Calculated properties

DFT-HSE06 predicts that NbTa₃Zn₁₂ [P6̄m2, #187] has a density of states within about 0.4 eV of the Fermi level of 0.432 states/eV per atom and an energy of mixing from TaZn3 and NbZn3 in the P-6m2 structure of 0.429 meV/atom.
optB88-vdW gives HfZrS3Te [P-3m1] a density of states within about 0.4 eV of the Fermi level of 0.277 states/eV per atom.
rev-vdW-DF2 gives HfN₄NbTi₂ [P4mm, #99] a density of states within about 0.4 eV of the Fermi level of 0.413 states/eV per atom.
BEEF-vdW predicts that Si replacing Al (Si_Al) (8-fold site) in Al₂Cu₄ScZn [P4/mmm, #123] (1 in 8) has a density of states within about 0.4 eV of the Fermi level of 0.397 states/eV per atom.
DFT-HSE06 gives Ge replacing As (Ge_As) in AsCu₃SSe₃ [Cm, #8] (1 in 4) a density of states within about 0.4 eV of the Fermi level of 0.271 states/eV per atom.
rev-vdW-DF2 predicts that Au₃In₂Sn [P2₁/m, #11] has a density of states within about 0.4 eV of the Fermi level of 0.324 states/eV per atom.
WC gives Co₄MoPt [F4̄3m, #216] (remark: doubtful) a density of states within about 0.4 eV of the Fermi level of 1.481 states/eV per atom, a spin polarisation near the Fermi level of -46.79 % and a largest spin moment on one atom of 1.212 μB.
DFT-PBEsol predicts that a neutral Sn self-interstitial (Snᵢ) in B₂Nb₄PSn [P6̄m2, #187] (32-atom cell) has a density of states within about 0.4 eV of the Fermi level of 0.434 states/eV per atom.
DFT-r2SCAN predicts that Au replacing Ir (Au_Ir) (4-fold site) in Ir₄La₃P₄ [Immm, #71] (1 in 12) has a density of states within about 0.4 eV of the Fermi level of 0.401 states/eV per atom.
DFT-r2SCAN gives Al₃Fe₂Ni₃ [Amm2, #38] a density of states within about 0.4 eV of the Fermi level of 0.493 states/eV per atom, a spin polarisation near the Fermi level of -26.15 % and a largest spin moment on one atom of 3.044 μB.
DFT-r2SCAN gives neutral antisite Sr on the Ga sublattice (Sr_Ga) in GaOSr₃ [Pm3̄m, #221] (40-atom cell) a density of states within about 0.4 eV of the Fermi level of 0.564 states/eV per atom.
DFT-r2SCAN gives a neutral Ti vacancy (site 6 of 6) in Ti6PtNiSi8 [Pm] (32-atom cell) a density of states within about 0.4 eV of the Fermi level of 0.548 states/eV per atom.